DFT results

amorphous In-Ga-Zn oxide (In:Ga:Zn = 2:1:2), O atom (bonded to 2 In and 1 Ga; 2.62 Å from the defect) at interstitial H (charge -1; as H on metal; nearest metals In at 1.8 Å, In at 2.2 Å, Ga at 2.7 Å, Zn at 2.8 Å and Ga at 2.9 Å); DFT-r2SCAN (remark: such values missed their lab check; a learned potential made the glass; usually not the lowest form at this charge); ¹⁷O QCC (C_Q) 4.90 MHz; EFG asymmetry parameter η 0.29
a-GaZnO (Ga:Zn = 1:1), O atom (bonded to 2 Ga and 1 Zn; 3.17 Å from the defect) (the higher in coupling of 2 such) at an O vacancy (charge +2; the missing O was bonded to 2 Ga and 1 Zn; nearest metals Ga at 1.9 Å, Zn at 2.0 Å, Ga at 2.7 Å, Ga at 3.3 Å and Zn at 3.4 Å); HSE06 on r²SCAN geometries (remark: such values missed their lab check; a learned potential made the glass); ¹⁷O QCC (C_Q) 5.58 MHz
amorphous In-Ga-Zn oxide (In:Ga:Zn = 1:1:2), O atom (bonded to 2 Ga and 1 Zn; 3.16 Å from the defect) at an O vacancy with one H 3.7 Å away (charge -1; as H on metal; the missing O was bonded to 2 Ga and 1 Zn; the metals nearest to the vacant site are Zn at 1.4 Å, In at 1.9 Å, Zn at 2.3 Å, Ga at 3.0 Å and Zn at 3.3 Å); HSE06 on r²SCAN geometries (remark: such values missed their lab check; a learned potential made the glass; metals trap two of the electrons, and in HSE06 such forms are almost never as stable as charge +1); ¹⁷O QCC (C_Q) 5.47 MHz
a-GaZnO (Ga:Zn = 5:1), O atom (bonded to 3 Ga; 3.12 Å from the defect) at interstitial H (charge -1; as a hydroxyl; nearest metals Ga at 2.4 Å, Ga at 2.5 Å, Zn at 2.8 Å, Ga at 2.9 Å and Ga at 3.0 Å); HSE06 on r²SCAN geometries (remark: such values missed their lab check; a learned potential made the glass; metals trap two of the electrons; includes a lasting rearrangement of the glass); ¹⁷O QCC (C_Q) 6.29 MHz
amorphous phase of In-Ga-Zn-O with 10:1:1 cation stoichiometry, O atom (bonded to 4 In; 3.75 Å from the defect) at interstitial H (charge -1; as a hydroxyl; nearest metals Ga at 2.5 Å, In at 2.7 Å, In at 2.9 Å, In at 2.9 Å and In at 2.9 Å); HSE06 on r²SCAN geometries (remark: such values missed their lab check; a learned potential made the glass; metals trap two of the electrons, and in HSE06 such forms are almost never as stable as charge +1); ¹⁷O QCC (C_Q) 2.13 MHz
a-InZnO (In:Zn = 1:1), O atom (bonded to 4 In at 2.11 to 2.27 Å) (the lower in coupling of 2 such), quenched sample no. 6, free of defects; r²SCAN with semicore states (remark: such values missed their lab check; a learned potential made the glass); ¹⁷O QCC (C_Q) -2.11 MHz
amorphous phase of In-Ga-Zn-O with 2:1:3 cation stoichiometry, O atom (bonded to 1 In and 3 Zn; 2.84 Å from the defect) at an O vacancy holding one H (charge -1; as H on metal; the missing O was bonded to 2 In and 2 Zn; nearest metals Zn at 1.5 Å, In at 1.7 Å, Zn at 2.1 Å, In at 2.5 Å and In at 3.5 Å); HSE06 on r²SCAN geometries (remark: such values missed their lab check; a learned potential made the glass; it may ionize in a larger cell; metals trap two of the electrons, and in HSE06 such forms are almost never as stable as charge +1); ¹⁷O QCC (C_Q) 2.26 MHz
amorphous In-Ga oxide (In:Ga = 1:2), O atom (bonded to 3 Ga; 2.84 Å from the defect) at an O vacancy holding two H (charge 0; as two H on metals; the missing O was bonded to 3 Ga; nearest metals Ga at 1.9 Å, Ga at 2.3 Å, Ga at 2.4 Å, Ga at 2.9 Å and Ga at 3.0 Å); LAK on r²SCAN geometries (remark: such values missed their lab check; a learned potential made the glass); ¹⁷O QCC (C_Q) 6.05 MHz